DFT results

orthorhombic Ba₃MgGeN₄ (Pnna, #52) was studied in r²SCAN, where its bulk modulus B equals 71 GPa.